r²SCAN+rVV10 run on elpasolite (AlF6K2Na), Ag dopant on a Na site, substituted fraction x = 1/4 (remark: doubtful: it includes the strain energy of another functional's geometry) finished: energy of substitution = 4.64 eV
WC run on cubic SrTiO3 (Pm-3m), K substituting for Sr, 1 in 7 (remark: doubtful: it includes the strain energy of another functional's geometry) finished: energy of substitution = 4.53 eV
DFT (PBEsol) run on zircon-type LuO4P, Y dopant on a Lu site, substituted fraction x = 1/6 finished: energy of substitution = -0.32 eV
DFT (PBEsol) run on orthorhombic TaNbP2 (tantalum niobium phosphide) (Imm2), S dopant on a P site (next to 4 Nb and 2 Ta), +0.5% (010) epitaxial strain ({100} in tetragonal indexing), dopant fraction 1/18 (remark: doubtful: it includes the strain energy of another functional's geometry) finished: energy of substitution = -0.45 eV
PET-OMAD-S (machine-learned potential) run on C15 Bi2K, Sb dopant on a Bi site, substituted fraction x = 1/16 finished: energy of substitution = 0.07 eV
optB86b-vdW run on rhombohedral AsS3Tl3 (R3m), Se dopant on an As site, substituted fraction x = 1/4 (remark: doubtful: it includes the strain energy of another functional's geometry) finished: energy of substitution = 1.47 eV
PBEsol+D3 run on trigonal CdZn2S3 (cadmium zinc sulfide) (P3m1), Sb dopant on a Cd site, substituted fraction x = 1/4 (remark: doubtful: it includes the strain energy of another functional's geometry) finished: energy of substitution = 2.65 eV
PET-OMAD-S (machine-learned potential) run on cubic intermetallic LuAu2In (Fm-3m), Mg dopant on an In site, substituted fraction x = 1/8 finished: energy of substitution = -0.44 eV